Simulation summary

Q: What does r2SCAN give for rhombohedral BaSrAsBr [R3m]?
A: The theoretical density is 4.351 g/cc, the average nearest-neighbor distance is 3.189 Å, the a is 4.583 Å, the unit-cell parameter c is 23.90 Å and the mean As-site bond distance (CN = 6) is 3.138 Å.

Task: estimate the PET-OMAD-S (machine-learned potential) result for Ba2Ag [I4/mmm].
Answer: Hill shear modulus 9.89 GPa, E_VRH 24.38 GPa, C11 33.48 GPa, C12 9.09 GPa, C13 7.13 GPa and C33 24.63 GPa